MACE-MPA-0 (machine-learned potential) predicts that IrTi₃ in Immm has a compression modulus of 164 GPa. MACE-MPA-0+D3(BJ) (machine-learned potential) predicts that Pt₂TiZrSi₂ in P4̄m2 has a compression modulus of 194 GPa. DFT-LDA predicts that SnCa₂GeTe₄ in P2/m has a compression modulus of 48 GPa. GGA-PBEsol gives ordered AlP₀.₆Sb₀.₄ in I4̄m2 a compression modulus of 71 GPa. GGA-PBEsol predicts that AlNaAsH in P6₃mc has a compression modulus of 37 GPa. DFT-LDA predicts that CaAs₂ in P2₁/m has a compression modulus of 54 GPa. r²SCAN gives Zr5Zn in P-62m a compression modulus of 93 GPa. HSE predicts that CuTaHf in P4/nmm has a compression modulus of 144 GPa. Stillinger-Weber (force field) gives Hg6S5Se in R3m a compression modulus of 65 GPa. PET-OMAD-S (machine-learned potential) gives ordered SrS₀.₅Se₀.₅ in R3̄m a compression modulus of 49 GPa. r²SCAN predicts that Ca2Mn4N2AsP in Amm2 (remark: not the ground state; doubtful) has a compression modulus of 95 GPa. GGA-PBEsol predicts that NiPdIn4 in P4/mmm has a compression modulus of 92 GPa. GGA-PBEsol gives GaPd₂La in R3̄m a compression modulus of 94 GPa. GGA-PBEsol gives ZrZnO₃ in R3̄ a compression modulus of 166 GPa. HSE gives Ga₃AlBa₂O₈ in P1 a compression modulus of 77 GPa. MACE-MPA-0 (machine-learned potential) predicts that BaCaNi2Ru2Ge4 in C222 has a compression modulus of 66 GPa. GGA-PBEsol predicts that AlBiCu₂OSe₃ in P1 (remark: doubtful: it relaxed to a cell whose proportions differ from the given one's by over 8%) has a compression modulus of 70 GPa. PET-OMAD-S (machine-learned potential) predicts that AuAg₃Y₂Mg₂ in I4mm has a compression modulus of 68 GPa. rVV10 gives ZnYNS in R3̄m a compression modulus of 49 GPa. GGA-PBEsol predicts that vacancy-ordered double perovskite Cs2ZrBr6 in Fm-3m has a compression modulus of 11 GPa. GGA-PBEsol gives HgBe₂MgTe₄ in P4̄2m a compression modulus of 48 GPa. GGA-PBEsol gives In₅PAsSb₃ in Imm2 a compression modulus of 49 GPa. PET-OMAD-S (machine-learned potential) predicts that PbCaS₂ in C2/m has a compression modulus of 56 GPa. GGA-PBEsol predicts that AlB₂P₂Sb in P3m1 has a compression modulus of 107 GPa. PET-OMat-S (machine-learned potential) predicts that Ni₅Ta in Cmmm has a compression modulus of 206 GPa. PET-MAD-S 1.6 (machine-learned potential) gives InGa₃PBi₃ in Amm2 a compression modulus of 43 GPa. MEAM (force field) gives Ni₂Co₂Fe₃Mn in C222 a compression modulus of 188 GPa. SevenNet-l3i5 (machine-learned potential) gives LuTeCl in P4/nmm a compression modulus of 70 GPa. SevenNet-0 (machine-learned potential) gives GaAl₃P₂Bi₂ in R3m a compression modulus of 45 GPa. HSE predicts that Al₂AgSc₃ in P4/mmm has a compression modulus of 82 GPa. PET-OMat-S (machine-learned potential) predicts that Ag₂Mg₃Sr in P6/mmm has a compression modulus of 39 GPa. GGA-PBEsol predicts that Cu2CdSnTe2S2 in Fmm2 has a compression modulus of 60 GPa.